| Compound | System | Theory | Bader charge of the La atom in charge state 0 [e] |
|---|---|---|---|
| cubic scandium oxide | La atom occupying a Sc lattice site (LaSc), substitutional site 8a, coordination number 6 with O ligands, mean bond length at the site 2.12 Å | DFT-r2SCAN | 2.09 |